{"formula": "gas-phase dissociative electron attachment e⁻ + Zr(OMe)4(OH2) → Zr(OMe)4⁻ + H2O", "xc": "PBE0-D3(BJ)//ωB97X-D3(BJ)", "remark": "not checked against measurements", "0 K thermochemical threshold energy [eV]": 0.84}
{"formula": "CH3CH(CH3)NCCH2/NiSi(111) with mixed Ni/Si termination", "xc": "detailed balance with unit sticking on optB88-vdW//rev-vdW-DF2", "remark": "the same calculation in rev-vdW-DF2 missed its lab check on binding energies", "base-10 logarithm of the desorption rate constant in s⁻¹ at 200 °C": -8.2, "base-10 logarithm of the desorption rate constant in s⁻¹ at 300 °C": -3.3, "base-10 logarithm of the desorption rate constant in s⁻¹ at 400 °C": 0.0}